Task: estimate the DFT-r2SCAN result for WMoSeTe3 (P3m1).
Answer: calculated widest band gap in the vicinity of the Fermi level 0.790 eV and calculated occupied-unoccupied gap 0.790 eV

Task: estimate the DFT-PBEsol result for a (11-20)-oriented surface of Cd1 S2 Se1 Zn2 (P3m1) (film 5.9 angstroms in thickness).
Answer: ionization energy 5.87 eV

Q: What does revTPSS give for ordered PbS0.5Se0.5 (Cm)?
A: The mean atomic volume is 27.9 Å3/atom.

Task: estimate the DFT-PBE result for a two-dimensional crystal of ordered GaSe0.5S0.5 (P63mc) (2-layer slab) (remark: doubtful).
Answer: CBM depth below vacuum 4.26 eV